Simulation summary

When the reaction CH3CHCHC* → CH3CCHC* + H* on Ru(10-11) is calculated with non-spin-polarized r²SCAN+rVV10//rev-vdW-DF2 (remark: the same calculation in rev-vdW-DF2 missed its lab check; these minima needn't be the lowest), the ΔE‡_fwd relative to the local minimum adjoining the TS on the reactant side is 0.297 eV and the activation energy for the back reaction from the local minimum just after the saddle point is 0.639 eV.
We ran non-spin-polarized r²SCAN+rVV10//rev-vdW-DF2 on the reaction SiClF* → SiCl* + F* on Mo3Si(110) (remark: the same calculation in rev-vdW-DF2 missed its lab check; these minima needn't be the lowest) and found that its ΔE‡_fwd relative to the local minimum adjoining the TS on the reactant side is 0.267 eV and its activation energy for the back reaction from the local minimum just after the saddle point is 0.468 eV.
We ran non-spin-polarized r²SCAN+rVV10//rev-vdW-DF2 in VASP on B–O bond scission of BO* to B* + O* over Mo(321) (remark: the same calculation in rev-vdW-DF2 missed its lab check; these minima needn't be the lowest) and found that its ΔE‡_fwd relative to the local minimum adjoining the TS on the reactant side is 0.888 eV and its activation energy for the back reaction from the local minimum just after the saddle point is 0.452 eV.
When the reaction cyclo[CH(SiCl2)CHCHCHCH]* → cyclo[CH(SiCl)CHCHCHCH]* + Cl* on CoSi2(111) is calculated with non-spin-polarized r²SCAN+rVV10//rev-vdW-DF2 in VASP (remark: the same calculation in rev-vdW-DF2 missed its lab check; these minima needn't be the lowest), the ΔE‡_fwd relative to the local minimum adjoining the TS on the reactant side is 0.280 eV and the activation energy for the back reaction from the local minimum just after the saddle point is 0.396 eV.
When the reaction SiHI* → SiI* + H* on C54-TiSi2(111) is calculated with non-spin-polarized r²SCAN+rVV10//rev-vdW-DF2 (remark: the same calculation in rev-vdW-DF2 missed its lab check; these minima needn't be the lowest), the ΔE‡_fwd relative to the local minimum adjoining the TS on the reactant side is 0.090 eV and the activation energy for the back reaction from the local minimum just after the saddle point is 0.242 eV.
When the reaction Ir(C2H4)(Cp)* → Ir(C2H4)* + (Cp)* on IrAl(110) is calculated with non-spin-polarized r²SCAN+rVV10//rev-vdW-DF2 in VASP (remark: the same calculation in rev-vdW-DF2 missed its lab check; these minima needn't be the lowest), the ΔE‡_fwd relative to the local minimum adjoining the TS on the reactant side is 0.812 eV and the activation energy for the back reaction from the local minimum just after the saddle point is 0.099 eV.
We ran non-spin-polarized r²SCAN+rVV10//rev-vdW-DF2 on Ni(CO)<sub>3</sub>* → Ni(CO)<sub>2</sub>* + CO* on NiSi(111) (remark: the same calculation in rev-vdW-DF2 missed its lab check; these minima needn't be the lowest) and found that its ΔE‡_fwd relative to the local minimum adjoining the TS on the reactant side is -0.002 eV and its activation energy for the back reaction from the local minimum just after the saddle point is 0.234 eV.
When the reaction AlH2(Me-amd)* → AlH(Me-amd)* + H* on Ir(111) (Me-amd: N,N'-dimethylacetamidinate) is calculated with non-spin-polarized r²SCAN+rVV10//rev-vdW-DF2 (remark: the same calculation in rev-vdW-DF2 missed its lab check; these minima needn't be the lowest), the ΔE‡_fwd relative to the local minimum adjoining the TS on the reactant side is 0.134 eV and the activation energy for the back reaction from the local minimum just after the saddle point is 0.000 eV.
When SiHCl* → SiCl* + H* on the (10-12) surface of NbSi<sub>2</sub> is calculated with non-spin-polarized r²SCAN+rVV10//rev-vdW-DF2 (remark: the same calculation in rev-vdW-DF2 missed its lab check; these minima needn't be the lowest), the ΔE‡_fwd relative to the local minimum adjoining the TS on the reactant side is 0.023 eV and the activation energy for the back reaction from the local minimum just after the saddle point is 0.231 eV.